Zn₃LiKO₄ (space group Cm, no. 8) was studied in MACE-MPA-0 (machine-learned potential), where its formation enthalpy equals -1.62 eV atom⁻¹.